Simulation summary

Si3CO8 (C2, No. 5) / GLLB-SC / electron effective mass 0.56 m_0
rutile WO2 / PET-MAD-S 1.6 (machine-learned potential) (remark: without LO-TO splitting) / ω_max(Γ) 745 cm^-1
Nd2CoO4 (I4/mmm, No. 139) / PBE / maximum spin magnetic moment on a single atom 2.944 Bohr magnetons
NiSnNb2O8 (C2/m, No. 12), (001) plane strained biaxially by -1% / PBE / distance from O to its farthest first-shell neighbor 2.141 angstrom / lattice strain Δd/d_0 of the (001) planes 0.665 %